* short-circuited Pt/PbTiO$_3$/Pt heterostructure (tetragonal P4mm film, all layers (001)-oriented), 25 cation planes thick, ending in TiO2, fcc Pt strained to fit the film, abrupt single-domain model, at the interface that the polarization points toward: r²SCAN+rVV10 (remark: not checked against measurements) density of atomic contacts across the interface between film-side Ti and electrode-side Pt 26.6 per nm², minimum Ti(film)–Pt(electrode) interatomic distance d$_{min}$ 2.83 angstrom, average length of interfacial contacts between Ti atoms of the film and Pt atoms of the electrode 2.83 angstrom